Calculated properties

When KNa2P (R3m) is calculated with GGA-PBEsol, the Voigt–Reuss–Hill shear modulus is 9.45 GPa, the isotropic Young's modulus in the Voigt–Reuss–Hill (VRH) scheme is 23.55 GPa, the C11 is 45.52 GPa, the C12 is 16.11 GPa, the C13 is 2.47 GPa and the C33 is 21.18 GPa.
When Ba4SSe3 (R-3m) is calculated with SevenNet-l3i5 (machine-learned potential), the Voigt–Reuss–Hill shear modulus is 17.64 GPa, the isotropic Young's modulus in the Voigt–Reuss–Hill (VRH) scheme is 45.26 GPa, the C11 is 57.20 GPa, the C12 is 21.97 GPa, the C13 is 25.61 GPa and the C33 is 52.50 GPa.
We ran EAM (force field) on intermetallic Ti4MoPd (No. 123) (remark: doubtful: the cell is unstable against strain in DFT) and found that its Voigt–Reuss–Hill shear modulus is 48.00 GPa, its isotropic Young's modulus in the Voigt–Reuss–Hill (VRH) scheme is 129.6 GPa, its C11 is 179.0 GPa, its C12 is 127.6 GPa, its C13 is 132.7 GPa and its C33 is 158.2 GPa.
We ran PET-MAD-S 1.6 (machine-learned potential) on tin mercury sulfide (SnHgS2) (No. 164) and found that its Voigt–Reuss–Hill shear modulus is 8.10 GPa, its isotropic Young's modulus in the Voigt–Reuss–Hill (VRH) scheme is 21.46 GPa, its C11 is 80.10 GPa, its C12 is 26.98 GPa, its C13 is 2.14 GPa and its C33 is 17.67 GPa.